With vdW-DF-C09, we obtain for the (1 0 0) face of LaIrAl3 (I4mm) (6.4 Å film) (remark: doubtful: it includes the strain energy of another functional's geometry) an E_surf of 1.69 J/m2.